DFT results

Crystal, Symmetry, Theory, Result
monoclinic ordered VIrGe0.5Si0.5, Pm, r²SCAN shifted to the HSE06 gap, refractive index in the long-wavelength limit 4.50; clamped-ion dielectric permittivity ε(∞) 20.2; n(589 nm) 7.88; birefringence in the long-wavelength limit 0.005; Δn at 589 nm 0.112; photon energy at which the direct absorption coefficient reaches 1 μm⁻¹ 1.97 eV
monoclinic Pb2ThCl8, Cm, r²SCAN+rVV10 shifted to the HSE06 gap, refractive index in the long-wavelength limit 2.06; clamped-ion dielectric permittivity ε(∞) 4.22; n(589 nm) 2.12; birefringence in the long-wavelength limit 0.175; Δn at 589 nm 0.195; Abbe number (νd) 24
Li2GaBS4, I-4, r²SCAN shifted to the HSE06 gap, refractive index in the long-wavelength limit 2.21; clamped-ion dielectric permittivity ε(∞) 4.90; n(589 nm) 2.29; birefringence in the long-wavelength limit 0.009; Δn at 589 nm 0.015; Abbe number (νd) 23
CaAcPTe, R3m, r²SCAN+rVV10 shifted to the HSE06 gap, refractive index in the long-wavelength limit 2.76; clamped-ion dielectric permittivity ε(∞) 7.63; n(589 nm) 3.39; birefringence in the long-wavelength limit 0.043; Δn at 589 nm 0.154; photon energy at which the direct absorption coefficient reaches 1 μm⁻¹ 2.14 eV
monoclinic LiCrP2O7, P21, r²SCAN+U shifted to the HSE06 gap, refractive index in the long-wavelength limit 1.67; clamped-ion dielectric permittivity ε(∞) 2.78; n(589 nm) 1.68; birefringence in the long-wavelength limit 0.031; Δn at 589 nm 0.035; Abbe number (νd) 52
triclinic C13H10ClN3OS, P-1, r²SCAN+rVV10 shifted to the HSE06 gap, refractive index in the long-wavelength limit 1.84; clamped-ion dielectric permittivity ε(∞) 3.38; n(589 nm) 1.90; birefringence in the long-wavelength limit 0.234; Δn at 589 nm 0.256; Abbe number (νd) 18
monoclinic K3SmDy2S6, C2/m, r²SCAN+rVV10 shifted to the HSE06 gap, refractive index in the long-wavelength limit 2.16; clamped-ion dielectric permittivity ε(∞) 4.68; n(589 nm) 2.26; birefringence in the long-wavelength limit 0.108; Δn at 589 nm 0.136; Abbe number (νd) 15
monoclinic BaCuCrF7, Cc, r²SCAN+U shifted to the HSE06 gap, refractive index in the long-wavelength limit 1.55; clamped-ion dielectric permittivity ε(∞) 2.39; n(589 nm) 1.56; birefringence in the long-wavelength limit 0.020; Δn at 589 nm 0.020; Abbe number (νd) 66
tetragonal Ac2RuO5, I4/m, r²SCAN shifted to the HSE06 gap, refractive index in the long-wavelength limit 2.34; clamped-ion dielectric permittivity ε(∞) 5.47; n(589 nm) 2.55; birefringence in the long-wavelength limit 0.139; Δn at 589 nm 0.281; photon energy at which the direct absorption coefficient reaches 1 μm⁻¹ 2.53 eV
Fr3BeH5, I4/mcm, r²SCAN shifted to the HSE06 gap, refractive index in the long-wavelength limit 1.79; clamped-ion dielectric permittivity ε(∞) 3.19; n(589 nm) 1.83; birefringence in the long-wavelength limit 0.013; Δn at 589 nm 0.016; Abbe number (νd) 22
triclinic C17H13FO4S, P-1, r²SCAN+rVV10 shifted to the HSE06 gap, refractive index in the long-wavelength limit 1.91; clamped-ion dielectric permittivity ε(∞) 3.64; n(589 nm) 2.04; birefringence in the long-wavelength limit 0.612; Δn at 589 nm 0.846; photon energy at which the direct absorption coefficient reaches 1 μm⁻¹ 2.97 eV
triclinic Li2Sr8B20O36(B2O5)(OH)2, P-1, r²SCAN shifted to the HSE06 gap, refractive index in the long-wavelength limit 1.63; clamped-ion dielectric permittivity ε(∞) 2.65; n(589 nm) 1.64; birefringence in the long-wavelength limit 0.047; Δn at 589 nm 0.049; Abbe number (νd) 82